DFT results

| crystal | symmetry | system | method | result |
|---|---|---|---|---|
| orthorhombic YO(NO3) (yttrium oxynitrate) | Pcca, #54 | absolute temperature 300 K | r²SCAN+rVV10 | median phonon MFP for thermal transport 6.9 nm; median phonon scattering time for heat-carrying modes 2.6 ps |
| Ca3Sc2Si3O12 | Ia-3d | at 300 K | r2SCAN | median phonon MFP for thermal transport 39 nm; median group velocity of heat-carrying phonons 4.4 km s⁻¹; median phonon scattering time for heat-carrying modes 7.8 ps |
| rhombohedral MgCN2 (magnesium cyanamide) | R-3m, #166 | absolute temperature 300 K | r2SCAN | median phonon MFP for thermal transport 25 nm; median group velocity of heat-carrying phonons 4.7 km s⁻¹; median phonon scattering time for heat-carrying modes 4.6 ps |
| cubic Ca3Rh2Ge3O12 | Ia-3d, #230 | absolute temperature 300 K | r2SCAN | median phonon MFP for thermal transport 68 nm; median group velocity of heat-carrying phonons 3.4 km s⁻¹; median phonon scattering time for heat-carrying modes 16 ps |